First-principles data

Ta$_{4}$W$_{4}$Mo$_{3}$ (C2/m, monoclinic), (110) face, film thickness 8.9 Å by HSE06 hybrid DFT → work function Φ 4.64 eV
Sr$_{4}$Mg$_{3}$Al (P4/mmm, tetragonal), (110) face, film thickness 11.4 Å by r²SCAN+rVV10 → work function Φ 2.80 eV
Cr$_{2}$Rh$_{3}$Pt$_{4}$ (C2/m, monoclinic), (001) face, film thickness 7.6 Å by DFT-LDA (remark: not the ground state) → work function Φ 4.81 eV
AuO (I4$_{1}$/a, tetragonal), (110) face, film thickness 7.2 Å by WC → work function Φ 6.18 eV
TeSe (P2$_{1}$2$_{1}$2$_{1}$, orthorhombic), (010) face, film thickness 16.4 Å by HSE06 hybrid DFT (remark: doubtful: this k-mesh is coarse for a metal) → work function Φ 5.06 eV
CrTi2ZrN4 (R3m), (11-20) surface, 7.6 Å film by BLYP → work function Φ 2.60 eV
La$_{2}$GaAl$_{2}$Ge (P$\bar{6}$m2, hexagonal), (11$\bar{2}$0) face, film thickness 6.5 Å by GGA-PBEsol → work function Φ 3.78 eV
HfCoAl (P-62m), (10-10) surface, 5.9 Å film by BLYP → work function Φ 3.28 eV